We ran PBE on SnPb₃F₈ [#221] and found that its hole eff. mass (directional harmonic avg.) is 2.305 m0.

When K2AgSbCl6 [Fm-3m] is calculated with r2SCAN, the hole eff. mass (directional harmonic avg.) is 0.386 m0 and the largest normal-mode wavenumber at the simulation cell's Brillouin-zone center is 285.0 cm-1.

We ran PBEsol on ordered Cs₀.₇₅Rb₀.₂₅F [#221] (remark: doubtful) and found that its hole eff. mass (directional harmonic avg.) is 1.703 m0.

When Hf₃Si₃N₈ [#146] is calculated with PBEsol, the hole eff. mass (directional harmonic avg.) is 1.504 m0.